DFT results

Crystal	Symmetry	Theory	Density of states within about 0.2 eV of the Fermi level [states/eV per atom]
Pd$_{2}$GaAl$_{2}$	No. 164	r2SCAN+D3(BJ)	0.215